Calculations on an H atom (neighbours Ga at 1.52 Å (which has 3 O); nearest O at 2.35 and 2.57 Å) at an O vacancy holding one H (charge -1; as H on metal; the missing O was bonded to 3 Ga; nearest metals Ga at 2.0 Å, Ga at 2.0 Å, Ga at 2.6 Å, In at 3.2 Å and Ga at 3.3 Å) in amorphous In-Ga-O with In:Ga = 1:2 with LAK on r²SCAN geometries (remark: such values missed their lab check, which had only other elements; a learned potential made the glass; metals trap two of the electrons, and in HSE06 such forms are almost never as stable as charge +1) yield a ²H quadrupolar coupling constant (C_Q) of 0.090 MHz and an electric-field-gradient (EFG) asymmetry η of 0.07. Calculations on zinc blende AlN with Ca on 8.33% of the cation sites and Sn on 8.33% of the cation sites (stress-free, one quasi-random Al40Ca4Sn4N48 cell) with r²SCAN+rVV10 yield a mean Bader net atomic charge on aluminum of 2.49 e, a mean Bader net atomic charge on tin of 1.98 e, a mean Bader net atomic charge on calcium of 1.42 e and a mean Bader net atomic charge on nitrogen of -2.35 e.